monoclinic hafnium oxide, Nb replacing Hf paired with Ba replacing Hf, charge 0, spin 1/2, about C1 symmetry, nucleus: O with 3 Hf at 2.05 to 2.12 Å, 2.66 Å from the atom with the most spin / DD-PBE0 on HSE06 geometries (remark: this charge is never the stable one) / a$_{iso}$(¹⁷O): -5.94 MHz / axial component of the ¹⁷O hyperfine tensor, (A∥ − A$_{iso}$)/2: -4.11 MHz / quadrupolar coupling constant χ of oxygen-17: -0.67 MHz / net spin within the atom's Voronoi cell: 0.023 electrons
α-alumina, Zr replacing Al paired with C replacing O, charge 0, spin 1/2, about C1 symmetry, nucleus: O with 4 Al at 1.85 to 2.01 Å, 2.66 Å from the atom with the most spin / r²SCAN on HSE06 geometries (remark: in a test radical the isotropic part was over 25% off the all-electron value) / a$_{iso}$(¹⁷O): -16.7 MHz / axial component of the ¹⁷O hyperfine tensor, (A∥ − A$_{iso}$)/2: -6.19 MHz